NiSi (nickel monosilicide) (space group Pnma), Rh diffusion via vacancies, Ni-substitutional, in a pair with V_Ni, axes chosen so that c > a > b
functional: PBEsol on r2SCAN geometries
remark: the same calculation in r2SCAN missed its lab check
extrinsic diffusion activation energy (fixed vacancy concentration): 2.46 eV

HfB$_{2}$ (hafnium diboride) (space group P6/mmm), Pt diffusion via vacancies, substitutional on the Hf site, paired with V_Hf
functional: r²SCAN
remark: this method missed its lab check; may not be converged with the cell's size; an upper bound
extrinsic diffusion activation energy (fixed vacancy concentration): 4.38 eV

TaSi$_{2}$ (tantalum disilicide) (space group P6$_{2}$22), Zr diffusion via vacancies, substitutional on the Ta site, paired with V_Ta
functional: RPBE on r2SCAN geometries
remark: the same calculation in r2SCAN missed its lab check; an upper bound
extrinsic diffusion activation energy (fixed vacancy concentration): 5.28 eV

NbN (space group P-6m2), Os migration by the vacancy mechanism, on N's site, paired with a vacancy of N
functional: RPBE on r2SCAN geometries
remark: the same calculation in r2SCAN missed its lab check; may not be converged with the cell's size
extrinsic diffusion activation energy (fixed vacancy concentration): 1.23 eV

IrAl (space group Pm$\bar{3}$m), Hf diffusion via vacancies, begun from Hf on an Ir site and an Ir vacancy, lowest pair configuration with Hf relocated to an Al site
functional: r²SCAN
remark: this method missed its lab check; the ideal crystal is unstable in this method; may not be converged with the cell's size; an upper bound
extrinsic diffusion activation energy (fixed vacancy concentration): 3.87 eV

Ti$_{5}$Si$_{3}$ (pentatitanium trisilicide) (space group P6$_{3}$/mcm), Os diffusion via vacancies, substitutional on the Ti site, paired with V_Ti
functional: PBEsol on r2SCAN geometries
remark: the same calculation in r2SCAN missed its lab check
extrinsic diffusion activation energy (fixed vacancy concentration): 3.11 eV

Pd$_{2}$Si (palladium silicide) (space group P$\bar{6}$2m), Li diffusion via vacancies, substitutional on the Pd site, paired with V_Pd
functional: optB86b-vdW on r2SCAN geometries
remark: the same calculation in r2SCAN missed its lab check; the whole cell distorts, so it may depend on the cell's size
extrinsic diffusion activation energy (fixed vacancy concentration): 1.20 eV

NbSi$_{2}$ (niobium disilicide) (space group P6$_{2}$22), Ta diffusion via vacancies, substitutional on the Nb site, paired with V_Nb
functional: PBEsol on r2SCAN geometries
remark: the same calculation in r2SCAN missed its lab check; an upper bound
extrinsic diffusion activation energy (fixed vacancy concentration): 5.01 eV

MoP (space group P-6m2), K migration by the vacancy mechanism, on Mo's site, paired with a vacancy of Mo
functional: PBEsol on r2SCAN geometries
remark: the same calculation in r2SCAN missed its lab check; a structure wasn't relaxed in its final electronic state; an upper bound
extrinsic diffusion activation energy (fixed vacancy concentration): 3.66 eV

ZrSi2 (space group Cmcm), Ir migration by the vacancy mechanism, on Si's site, paired with a vacancy of Si, axes c < a < b
functional: RPBE on r2SCAN geometries
remark: the same calculation in r2SCAN missed its lab check
extrinsic diffusion activation energy (fixed vacancy concentration): 1.64 eV

NbB$_{2}$ (niobium diboride) (space group P6/mmm), W diffusion via vacancies, substitutional on the Nb site, paired with V_Nb
functional: r²SCAN
remark: this method missed its lab check; the ideal crystal is unstable in this method
extrinsic diffusion activation energy (fixed vacancy concentration): 5.50 eV

Ta$_{2}$N (ditantalum nitride) (space group P$\bar{3}$1m), Cr diffusion via vacancies, substitutional on the Ta site, paired with V_Ta
functional: PBEsol on r2SCAN geometries
remark: the same calculation in r2SCAN missed its lab check
extrinsic diffusion activation energy (fixed vacancy concentration): 2.80 eV

NiAl (nickel monoaluminide) (space group Pm$\bar{3}$m), K diffusion via vacancies, substitutional on the Al site, paired with V_Al
functional: optB86b-vdW on r2SCAN geometries
remark: the same calculation in r2SCAN missed its lab check
extrinsic diffusion activation energy (fixed vacancy concentration): 1.39 eV

MoC (molybdenum monocarbide) (space group P$\bar{6}$m2), Bi diffusion via vacancies, substitutional on the C site, paired with V_C
functional: optB86b-vdW on r2SCAN geometries
remark: the same calculation in r2SCAN missed its lab check
extrinsic diffusion activation energy (fixed vacancy concentration): 3.17 eV

RuSi (ruthenium monosilicide) (space group Pm$\bar{3}$m), Sc diffusion via vacancies, substitutional on the Ru site, paired with V_Ru
functional: r²SCAN
remark: this method missed its lab check; may not be converged with the cell's size; an upper bound
extrinsic diffusion activation energy (fixed vacancy concentration): 3.11 eV

Mo3Si (space group Pm-3n), Ta migration by the vacancy mechanism, on Mo's site, paired with a vacancy of Mo
functional: r²SCAN
remark: this method missed its lab check; an upper bound
extrinsic diffusion activation energy (fixed vacancy concentration): 3.31 eV

Ni$_{2}$Si (dinickel silicide) (space group Pnma), Hf diffusion via vacancies, Ni-substitutional, in a pair with V_Ni, axes chosen so that c > a > b
functional: r²SCAN
remark: this method missed its lab check
extrinsic diffusion activation energy (fixed vacancy concentration): 1.53 eV

ScAl (space group Pm-3m), Mg migration by the vacancy mechanism, on Al's site, paired with a vacancy of Al
functional: RPBE on r2SCAN geometries
remark: the same calculation in r2SCAN missed its lab check; the whole cell distorts, so it may depend on the cell's size; an upper bound
extrinsic diffusion activation energy (fixed vacancy concentration): 2.54 eV

TiSi (titanium monosilicide) (space group Pnma), Co diffusion via vacancies, Si-site substitution plus Si vacancy, b < c < a cell convention
functional: r²SCAN
remark: this method missed its lab check
extrinsic diffusion activation energy (fixed vacancy concentration): 2.63 eV

TiTaN$_{2}$ (space group I4$_{1}$/amd), Au diffusion via vacancies, atomically ordered alloy, impurity substituting for nitrogen and paired with a vacant nitrogen site
functional: PBEsol on r2SCAN geometries
remark: the same calculation in r2SCAN missed its lab check
extrinsic diffusion activation energy (fixed vacancy concentration): 2.22 eV

ZrN (zirconium nitride) (space group Fm$\bar{3}$m), Ga diffusion via vacancies, substitutional on the N site, paired with V_N
functional: optB86b-vdW on r2SCAN geometries
remark: the same calculation in r2SCAN missed its lab check
extrinsic diffusion activation energy (fixed vacancy concentration): 3.06 eV

TaC (space group Fm-3m), Bi migration by the vacancy mechanism, on Ta's site, paired with a vacancy of Ta
functional: PBEsol on r2SCAN geometries
remark: the same calculation in r2SCAN missed its lab check; a saddle isn't fully relaxed
extrinsic diffusion activation energy (fixed vacancy concentration): 5.07 eV

W$_{2}$C (ditungsten carbide) (space group P$\bar{3}$1m), Ga diffusion via vacancies, substitutional on the W site, paired with V_W
functional: PBEsol on r2SCAN geometries
remark: the same calculation in r2SCAN missed its lab check
extrinsic diffusion activation energy (fixed vacancy concentration): 2.45 eV

RhAl (rhodium aluminide) (space group Pm$\bar{3}$m), Pt diffusion via vacancies, substitutional on the Al site, paired with V_Al
functional: r²SCAN
remark: this method missed its lab check; an upper bound
extrinsic diffusion activation energy (fixed vacancy concentration): 2.68 eV